Crystal, Space group, Theory, Result
Nb5W4Al, P4/mmm, r2SCAN meta-GGA, "ε″ (interband, 3 eV) 19; ε″ (interband, 5 eV) 22"
La4SiPS2, P2/m, r²SCAN+rVV10, reflectance at a wavelength of 450 nm 30 %; reflectance at a wavelength of 550 nm 26 %; reflectance at a wavelength of 633 nm 26 %; reflectance at a wavelength of 650 nm 27 %
La16Co5Ir3, Cm, r2SCAN meta-GGA, total spin magnetization with SOC 0.58 μB per formula unit
Na3Pu3TaS8, R-3m, r2SCAN meta-GGA, enthalpy of formation -1.75 eV/atom
SrCa2GaN, P4/mmm, r²SCAN+rVV10, unscreened Drude plasma frequency ħω_p 2.35 eV; lowest plasmon energy 6.66 eV; solar-weighted absorptance of an optically thick sample 64 %; fraction of daylight transmitted by a 10-nm-thick film 56 %; ⟨ε_2^inter⟩ (800–2500 nm) 9.2
La2NiTiO6, R-3, r²SCAN+U, m_e* (DOS) 16 m_0; effective density of states in the conduction band at 300 K 1.6e+21 per cm³; CB1–CB2 separation within the CBM spin channel 0.00 eV; hole eff. mass 3.6 m_0; valence-band density-of-states effective mass 4.5 m_0; effective density of states for holes at T = 300 K 2.4e+20 per cm³
Cu3Au13, Amm2, r2SCAN meta-GGA, V/N 16.5 Å3/atom
Mg2MnAl3, Cmcm, r2SCAN meta-GGA, max. atomic-sphere spin moment m_s 3.10 Bohr magnetons
CrPd2Pt, I-4m2, r2SCAN meta-GGA, D(E_F) 0.88 per eV per atom
Cs4RbKSb2, P-6m2, r²SCAN+rVV10, shortest K–Sb distance 3.62 angstrom; shortest Rb–Sb distance 3.62 angstrom; first-neighbor distance r(Cs–Cs) 3.91 angstrom
Ca2IrGe2, C2/m, r2SCAN meta-GGA, bulk modulus B_0 72 GPa
C8H20Cu4N2O18P4, P-1, r²SCAN+rVV10, shear modulus of elasticity 17.8 GPa; elastic modulus (E) 46.1 GPa; ν 0.30; mass density 2.56 g/cm^3; bulk modulus B 26.3 GPa; universal anisotropy index (5G_V/G_R + K_V/K_R − 6) 3.8
RbTlZnF6, P312, r²SCAN shifted to the HSE06 gap, long-wavelength refractive index 1.46; ε_∞ 2.12; optical constant n at 589 nm 1.47; zero-frequency electronic birefringence Δn(0) 0.027; refractive-index anisotropy at 589 nm 0.029; Abbe value 57
Rb2UPuSe6, Fm-3m, r²SCAN+rVV10, enthalpy of formation -1.37 eV/atom
Pd6Ag2BAs, R-3, r2SCAN meta-GGA, Pd 4d orbital occupancy per atom 9.3; band center ε_4d − E_F of occupied Pd states -2.89 eV; Ag 4d orbital occupancy per atom 9.8; band center ε_4d − E_F of occupied Ag states -4.38 eV; B 2p orbital occupancy per atom 2.3; band center ε_2p − E_F of occupied B states -4.80 eV
La4SnTe2Se, P2/m, r²SCAN+rVV10, elastic constant C44 50.9 GPa; elastic constant C55 50.5 GPa; elastic constant C66 34.9 GPa; elastic constant C15 -24.1 GPa; elastic constant C25 22.8 GPa; elastic constant C35 0.0 GPa